{"compound": "hexagonal AlHf6SiC4", "space_group": "P-6m2", "method": "MACE-MPA-0 (machine-learned potential)", "min. optical phonon freq. at Γ (imag. as negative) [cm^-1]": 45.60}
{"compound": "hexagonal HgO", "system": "ε = +1.5% along [1-100], all other strain components zero", "method": "PBE+D3(BJ)", "min. optical phonon freq. at Γ (imag. as negative) [cm^-1]": 35.58, "mean clamped-ion dielectric constant": 6.022, "static refractive index n(0) averaged over directions": 2.454, "lab value": "unstrained HgO (yellow, Pnma): refractive index = 2.37"}
{"compound": "tetragonal ScLaCaO4", "space_group": "I4mm", "method": "MACE-MPA-0 (machine-learned potential)", "min. optical phonon freq. at Γ (imag. as negative) [cm^-1]": -105.5}
{"compound": "Ta2WMo3C6", "space_group": "Cm", "method": "PET-OMat-S (machine-learned potential)", "min. optical phonon freq. at Γ (imag. as negative) [cm^-1]": 39.12}
{"compound": "monoclinic Mg6GeZnSe8", "space_group": "C2/m", "method": "MACE-MPA-0 (machine-learned potential)", "min. optical phonon freq. at Γ (imag. as negative) [cm^-1]": 37.98}
{"compound": "SnGeSi12", "space_group": "R3m", "method": "PET-MAD-S 1.6 (machine-learned potential)", "min. optical phonon freq. at Γ (imag. as negative) [cm^-1]": 45.32}
{"compound": "cubic Sc3BSn", "space_group": "Pm-3m", "method": "r2SCAN", "min. optical phonon freq. at Γ (imag. as negative) [cm^-1]": 125.4}
{"compound": "cubic LiNa3I4", "space_group": "P-43m", "method": "PW91", "min. optical phonon freq. at Γ (imag. as negative) [cm^-1]": -27.85}